First-principles data

formula & symmetry & system & functional & density of states N(E) averaged over approximately E$_F$ ± 0.2 eV [states/eV per atom] \\
\hline
Heusler InPd$_2$Zr (110) surface & - & film thickness 9.2 Å & HSE06 & 0.495 \\
W3Mo4 & C2/m & (110) surface, 4.3 Å film & PBEsol & 1.113 \\